When GaB2P3 (space group No. 156) is calculated with PBE, the lowest optical-branch frequency at the BZ center (negative for an imaginary mode) is 102.8 cm-1.
We ran PBE on fluorite-type LaH2 (+1% biaxial strain parallel to (001)) and found that its lowest optical-branch frequency at the BZ center (negative for an imaginary mode) is 782.0 cm-1.